DFT results

Compound; System; Functional; Remark; Fermi contact term a_iso for ⁶⁷Zn [MHz]; Smallest-magnitude principal component of the zinc-67 hyperfine interaction [MHz]; ⁶⁷Zn hyperfine coupling Ayy (intermediate-magnitude principal value) [MHz]; Largest-magnitude principal component of the zinc-67 hyperfine interaction [MHz]
amorphous InGaZnO4 of low density (4.75 g/cm³); "Zn atom (neighbours O at 1.93, 1.95, 2.01 and 2.03 Å; nearest metal Zn at 2.81 Å; 2.49 Å from the defect) at an O vacancy (charge +1; the missing O was bonded to 2 In and 1 Ga; nearest metals In at 1.6 Å, Ga at 1.9 Å, Zn at 2.5 Å, In at 2.8 Å and Ga at 3.0 Å)"; HSE06 on r2SCAN geometries; "not checked against measurements; a learned potential made the glass; the isotropic part lacks core polarization; this form is never the stable one in HSE06"; -12.5; -10.6; -12.5; -14.4